formula	case	method	remark	net Ru growth per cycle (400 °C) [atoms/nm²]
thermal ALD of Ru on Ru(0001) from Ru(tmm)(CO)3, then HCOOH	doses: 10 Pa for 2 s then 100 Pa for 10 s, with 5 s purges, tmm: trimethylenemethane	a mean-field microkinetic model on RPBE//rev-vdW-DF2 (worse than guessing on published processes)	this model missed its lab check; the model has no sink for the precursor's carbon, so any that stays limits growth; self-limited growth, with solid C favoured	0.21